DFT results

[r2SCAN molecular dynamics] (110)-oriented molybdenum with 1.2 × 10¹⁴ chlorine atoms/cm² added to its bare surface, recoil ejection of MoCl from the surface, kick along the outward normal to the group MoCl as a whole with ligands that it shared with its neighbours, which has 10 Mo-Mo and 2 Cl-Mo bonds to the surface and whose Mo lies 1.92 Å below the highest atom, 0.84 nm² cell at 0 K, one trajectory after a recoil of 9.083 eV: Δz of MoCl at 155.69 fs = 3.54 Å, Δz of MoCl at 204.81 fs = 4.01 Å, Δz of MoCl at 276.26 fs = 4.52 Å